We ran one-shot HSE06 on r2SCAN+rVV10 orbitals and geometries on a T-phase (P42/nmc) Hf0.5Zr0.5O2 (100) film with 5 layers of metal ions and vacuum on both sides (hkl relative to a 3.6 Å × 3.6 Å × 5.2 Å cell, alternating Hf and Zr cation planes, unpassivated) (remark: not checked against measurements; it may have no barrier to the lower form; only metastable) and found that its specific surface energy (mean of both faces) is 1.55 J/m2 and its total energy relative to the bulk m-phase (P21/c) is 845.3 meV per cation.